Computed values

According to a mean-field microkinetic model on optB88-vdW//rev-vdW-DF2 (worse than guessing on published processes), molybdenum thermal ALD on the Mo(110) surface by alternating Mo(C6H6)(CO)3 and N2H4 pulses (doses: 10 Pa for 2 s then 100 Pa for 10 s, with 5 s purges) (remark: this model missed its lab check; the model has no sink for the precursor's carbon, so any that stays limits growth; saturation is unsure, as dense layers rebuild the surface; no growth of Mo, with solid C favoured; that may be false, as this functional puts deposition too far uphill; not yet steady) has a net Mo loading per cycle at T = 200 °C of 0.070 atoms/nm².